At the r²SCAN+SOC level, a (1 0 0)-oriented surface of LuAgTe2 (lutetium silver telluride) (space group P-42_1m) (13.7 Å film) shows an EA of 4.42 eV.
According to HSE06 hybrid DFT, the RbHgF2Br(1 1 0) surface (space group P2_1/m) (7.8 Å film) has an EA of 3.63 eV.
At the r2SCAN meta-GGA level, a (1 1 0)-oriented surface of K2NaIrH6 (potassium sodium iridium hydride) (space group Fm-3m) (5.7 Å film) shows an EA of 1.46 eV.
At the HISS level, the (010) surface of Cs2Cd2SPo2 (space group C2/m) (4.7 Å film) shows an EA of 2.45 eV.
According to SOGGA, a thin (110)-oriented layer of RbK4F5 (rubidium potassium fluoride) (about 11 Å thick ({321} on the underlying cubic axes), with Na for the outermost K) has an EA of 1.29 eV.
According to r2SCAN meta-GGA, the (100) surface of Ni2Ge3O8 (space group C2/m) (14.1 Å film) has an EA of 3.73 eV.
At the HSEsol level, the Li2BrI(1 1 0) surface (space group I-42d) (10.7 Å film) shows an EA of 1.88 eV.
According to r²SCAN+D3(BJ)-ATM, a (1 0 0)-oriented surface of AcOBr (actinium oxybromide) (space group P4/nmm) (10.7 Å film) has an EA of 1.24 eV.
At the DFT (PBEsol) level, a (1 1 0)-oriented surface of Ga2SnTe (gallium tin telluride) (space group I-42d) (13.1 Å film) shows an EA of 4.05 eV.
According to r2SCAN meta-GGA, a sheet of ZnPSeS2 has an EA of 3.75 eV.
According to DFT (PBEsol), a (1 1 0)-oriented surface of Ra2CaWO6 (radium calcium tungsten oxide) (space group Fm-3m) (9.0 Å film) (remark: doubtful: the cell isn't fully relaxed) has an EA of 2.86 eV.
According to r2SCAN meta-GGA, a (11-20)-oriented surface of CsTlZn2Sb2 (cesium thallium zinc antimonide) (space group P-3m1) (9.0 Å film) has an EA of 2.84 eV.